Calculated properties

When P on Si's site with added H near the interface of SiO2 on Si0.75Ge0.25(001) strained to Si (located in Si0.75Ge0.25, interface 1 at a distance of 3.5 Å) is calculated with r²SCAN (remark: one site in one model; a metastable level in HSE06; the passivant doesn't stay bonded at the defect; the same calculation in HSE06 missed its lab check), the ε(+2/+1) − E_VBM, Si0.75Ge0.25 is 0.00 eV.
We ran HSE on Zn on Si's site near the interface of pseudomorphic Si0.75Ge0.25 on Si(001) (2.0 Å into the Si0.75Ge0.25 from interface 1, site bonded to 4 Si) (remark: one site in one model; this method missed its lab check) and found that its ε(0/-1) − E_VBM, Si0.75Ge0.25 is 0.05 eV, its thermodynamic transition level (0/-1), energy below the conduction band edge of Si0.75Ge0.25 is 0.86 eV, its 0/-1 CTL with respect to the VBM of Si is 0.31 eV, its depth of the (0/-1) transition level below the Si conduction band edge is 0.81 eV, its ε(-1/-2) − E_VBM, Si0.75Ge0.25 is 0.40 eV and its thermodynamic transition level (-1/-2), energy below the conduction band edge of Si0.75Ge0.25 is 0.51 eV.